Computed values

AlB2-type manganese diboride, point defect C_B, 1/16 substitution; PBE; substitution energy: 1.85 eV
GeBiSbTe4 (space group C2/m), sheet, 2 layers; optB86b-vdW; computed direct gap E_g,dir: 0.551 eV; vs observed: bulk GeBiSbTe4 (trigonal, R-3m): band gap = 0.2 eV
gold, (111) slab, film thickness ~12 Å; PBE; E_vac − E_F: 5.22 eV
Hf3Nb5N8 (space group Pmm2), C substituting for N (site 2 of 4), 1 in 16; r2SCAN; average DOS within approximately ±0.4 eV of the Fermi level: 0.307 states/eV per atom